Simulation summary

Si vacancy defect near the (001) Si/Si2N2O interface, 9.0 Å into the Si from interface 2, at a site bonded to 4 Si by HISS (remark: one site in one model; shallow levels aren't counted; a nearby site is lower; a lower state of another sort isn't counted; the defect moves or rebonds away from this site; a broken-symmetry spin state) -> q(EF = E_VBM), Si 2 e, stable charge state at the Si CBM -2 e